With r2SCAN with HSE06 band edges, we obtain for Hf5Si3 on a Si(100) substrate, with segregated Sb (remark: this method failed its lab check) a ΦBn of 0.30 eV and a ΦBp of 0.82 eV. With r2SCAN meta-GGA, we obtain for O as an interstitial at the interface of TiSi(001) on Si(111) (1.95×10¹⁴ per cm²) (remark: an idealized interface; this method failed its lab check) an electron injection barrier at the contact of 0.18 eV and a ΦBp of 0.59 eV. Calculations on the PtSb(10-11)/ZnTe(110) interface with r2SCAN+rVV10 with HSE06 band edges (remark: this method failed a lab check: a barrier's change between two metals on one substrate) yield a ΦBn of 1.26 eV and a ΦBp of 0.77 eV. With r2SCAN+rVV10 with HSE06 band edges, we obtain for P6/mmm TiB2(0001) on Cmcm Ta3N5(001) (remark: this method failed a lab check: a barrier's change between two metals on one substrate) a ΦBn of 0.00 eV and a ΦBp of 2.23 eV. Calculations on VIr3 on an AlGaN2(000-1) substrate with r2SCAN with HSE06 band edges (remark: this method failed its lab check) yield a ΦBn of 2.33 eV and a ΦBp of 1.85 eV. With r2SCAN+rVV10 with HSE06 band edges, we obtain for the WC(10-10)/HgCdTe2(001) [zincblende (100)] interface (remark: this method failed a lab check: a barrier's change between two metals on one substrate) a ΦBn of 0.57 eV and a ΦBp of -0.14 eV. Calculations on the CoB(210)/MoO3(100) interface with r2SCAN+rVV10 with HSE06 band edges (remark: this method failed a lab check: a barrier's change between two metals on one substrate) yield a ΦBn of 0.26 eV and a ΦBp of 2.94 eV. With r2SCAN+rVV10 with HSE06 band edges, we obtain for the Ti(0001)–1L PtSe2 interface (remark: the sheet didn't stay whole; this method failed a lab check: a barrier's change between two contacts, against spectra) a ΦBn of 1.733 eV and a ΦBp of 0.008 eV. With r2SCAN with hybrid band edges, we obtain for a Ti0.6Al0.4O1.31N0.33/1L MoS2 gate stack (remark: a learned potential made the glass; this method failed its lab check) a conduction band offset (insulator relative to the semiconductor) of 0.739 eV and a valence band offset (barrier for holes) of 1.278 eV. Calculations on Pt3Sn(111) on Al2O3(0001) (corundum structure) with r2SCAN+rVV10 with HSE06 band edges yield a ΦBn of 5.14 eV. With r2SCAN with HSE06 band edges, we obtain for VRh3 on a GaN(10-10) substrate (remark: this method failed its lab check) a ΦBn of 0.88 eV and a ΦBp of 2.27 eV. Calculations on the AuIn2(111)–1L SnS2 interface with r2SCAN+rVV10 with HSE06 band edges (remark: this method failed a lab check: a barrier's change between two contacts, against spectra) yield a ΦBn of 0.206 eV and a ΦBp of 2.258 eV. Calculations on Ni(001) on top of LiGaO2(010) with r2SCAN+rVV10 with HSE06 band edges yield a ΦBn of 1.61 eV. Calculations on amorphous La0.5Si0.5O1.07N0.46 on GaN with r2SCAN with hybrid band edges (remark: a learned potential made the glass; this method failed a lab check: barrier for electrons) yield a conduction band offset (insulator relative to the semiconductor) of 1.754 eV. With r2SCAN with HSE06 band edges, we obtain for ZrFe2 on 6H-SiC(000-1) (remark: this method failed its lab check) a ΦBn of 1.35 eV and a ΦBp of 1.56 eV. With r2SCAN+rVV10 with HSE06 band edges, we obtain for the Pt2B(10-10)/Rb2SnCl6(111) interface (remark: this method failed a lab check: a barrier's change between two metals on one substrate) a ΦBn of 0.75 eV and a ΦBp of 3.02 eV. Calculations on WSi2 on a Si(110) substrate, with segregated Se with r2SCAN with HSE06 band edges (remark: this method failed its lab check) yield a ΦBn of 0.25 eV and a ΦBp of 0.87 eV. Calculations on the hexagonal C(0001)/InPO4(112) interface with r2SCAN+rVV10 with HSE06 band edges (remark: this method failed a lab check: a barrier's change between two metals on one substrate) yield a ΦBn of 0.38 eV and a ΦBp of 4.15 eV. Calculations on the PdCoO2(01-15)/Ag2BaSnSe4(010) interface with r2SCAN+rVV10 with HSE06 band edges (remark: this method failed a lab check: a barrier's change between two metals on one substrate) yield a ΦBn of 0.85 eV and a ΦBp of 0.02 eV. Calculations on the Hf(10-11)/Cu3NbSe4(110) interface with r2SCAN+rVV10 with HSE06 band edges (remark: this method failed a lab check: a barrier's change between two metals on one substrate) yield a ΦBn of 0.82 eV and a ΦBp of 1.32 eV. Calculations on the Sb(0001)/SnNb2O6(001) interface with r2SCAN+rVV10 with HSE06 band edges (remark: this method failed a lab check: a barrier's change between two metals on one substrate) yield a ΦBn of 0.33 eV and a ΦBp of 2.15 eV. With r2SCAN+rVV10 with HSE06 band edges, we obtain for the Co2MnSi(110)/SnO(001) interface (remark: this method failed a lab check: a barrier's change between two metals on one substrate) a ΦBn of -0.20 eV and a ΦBp of 0.45 eV. With r2SCAN with HSE06 band edges, we obtain for Yb on a GaAs(110) substrate (remark: this method failed a lab check: a barrier's change between two contacts on one III–V crystal; this method failed a lab check: a barrier's change between two nitrides or other such compounds on Si or Ge) a ΦBn of 0.41 eV and a ΦBp of 0.82 eV. As measured, Yb on GaAs has a Schottky barrier for electrons of 0.67 eV (film, 1e+16 carriers per cm³, MOCVD-grown GaAs, metal deposited in UHV, I-V). With r2SCAN+rVV10 with HSE06 band edges, we obtain for the Cu2GeTe3(010)/Al4C3(0001) interface (remark: this method failed a lab check: a barrier's change between two metals on one substrate) a ΦBn of 1.52 eV and a ΦBp of 0.63 eV. With r2SCAN with hybrid band edges, we obtain for amorphous Si0.8Ti0.2O2 on 4H-SiC (remark: a learned potential made the glass; this method failed a lab check: barrier for electrons) a conduction band offset (insulator relative to the semiconductor) of 1.636 eV. Calculations on the AuIn2(111)–1L MoTe2 interface with r2SCAN+rVV10 with HSE06 band edges (remark: this method failed a lab check: a barrier's change between two contacts, against spectra) yield a ΦBn of 0.539 eV and a ΦBp of 0.837 eV. With r2SCAN with HSE06 band edges, we obtain for Mo2C on a Si(111) substrate (remark: this method failed its lab check) a ΦBn of 0.36 eV and a ΦBp of 0.76 eV. With r2SCAN+rVV10 with HSE06 band edges, we obtain for Au(111) on PbF2(110) (fluorite structure) a ΦBn of 3.24 eV. Calculations on the tetragonal MoO2(100)/CuGaSe2(103) interface with r2SCAN+rVV10 with HSE06 band edges (remark: this method failed a lab check: a barrier's change between two metals on one substrate) yield a ΦBn of 0.92 eV and a ΦBp of 0.44 eV. With r2SCAN with HSE06 band edges, we obtain for Be2Fe on α-Ga2O3(0001) (remark: this method failed its lab check) a ΦBn of 0.04 eV and a ΦBp of 4.58 eV. With r2SCAN with HSE06 band edges, we obtain for NiAs on β-Ga2O3(010) (remark: this method failed its lab check) a ΦBn of 1.42 eV and a ΦBp of 2.77 eV. Calculations on NbRh3 on a Ge(100) substrate with r2SCAN with HSE06 band edges (remark: this method failed its lab check) yield a ΦBn of 0.54 eV and a ΦBp of 0.12 eV.